Computed values

We ran LDA on Ti$_5$S$_4$ (space group No. 87) and found that its D(E) averaged from about 0.4 eV below to about 0.4 eV above E$_F$ is 0.761 states/eV per atom.

We ran HSE06 on PdPtNi$_2$Si$_4$ (space group No. 6) and found that its B$_0$ is 185 GPa.

When Lu substituting for Sn in Cu2HgSnTe4 (space group I-42m) (1 in 4) is calculated with LDA (remark: doubtful: it includes the strain energy of another functional's geometry), the substitution energy E$_{sub}$ is -1.46 eV.

We ran PBEsol on Sr$_3$Cu$_2$In$_4$ (space group No. 12) and found that its B$_0$ is 42 GPa.

When a (001)-oriented Pt$_5$Cu$_6$Zn surface (space group No. 71) (thickness t = 5.7 Å) is calculated with PET-OMat-S (machine-learned potential), the specific surface energy is 1.72 J/m2.

When a neutral Os vacancy in OsGa2 (space group Fddd) (36-atom cell) is calculated with HSE06, the computed energy of the lowest unoccupied state relative to the highest occupied state is 0.079 eV.

When a neutral missing gallium atom (VGa) (next to 5 Ga) in BaPdGa$_6$ (space group No. 123) (32-atom cell, chemical potentials of the pure elements) is calculated with HSE06 (remark: doubtful: it includes the strain energy of another functional's geometry), the ΔE$_f$ is 1.49 eV.

We ran r2SCAN on cadmium incorporated on the gold sublattice (CdAu) in BaCa$_2$Au$_2$ (space group No. 139) (1 out of 10) and found that its D(E) averaged from about 0.4 eV below to about 0.4 eV above E$_F$ is 0.763 states/eV per atom.

When a neutral missing nickel atom (VNi) in Ca$_3$Ni$_2$Zn$_2$Sb$_4$ (space group No. 164) (simulation box of 33 atoms) is calculated with HSE06, the D(E) averaged from about 0.4 eV below to about 0.4 eV above E$_F$ is 0.137 states/eV per atom, the spin polarisation near the Fermi level is -11.07 %, the total spin moment per cell is 3.988 μB and the maximum site-projected spin moment is 0.901 μB.

When a (100)-oriented KNa$_2$P surface (space group No. 59) (thickness t = 19.6 Å) is calculated with HSE06, the specific surface energy is 0.47 J/m2.

When the (100) surface of Pb5Se2Te3 (space group Immm) (6.7 Å film) is calculated with PBEsol (remark: doubtful: the cells may differ in a second way, such as a distortion that only some of them made, so their differences needn't come from the stated change), the valence band maximum below the vacuum level is 4.58 eV.

When a neutral missing oxygen atom (VO) (next to 2 Mn and 1 Ti) in TiMnO$_4$ (space group No. 14) (simulation box of 36 atoms) is calculated with GW (G0W0@r2SCAN), the computed widest gap in the density of states around E$_F$ is 1.725 eV and the computed energy of the lowest unoccupied state relative to the highest occupied state is 1.725 eV.